OFR2 run on tetragonal Pt2CuAu [I4/mmm, #139], lattice fixed to that of Pt2CuZn finished: density of states within about 0.2 eV of the Fermi level = 1.015 states/eV per atom, mean Fermi velocity = 3.445 10⁵ m/s
vdW-DF2 run on tetragonal Mg2Y3Ag [P4/mmm, #123] finished: density of states within about 0.2 eV of the Fermi level = 1.105 states/eV per atom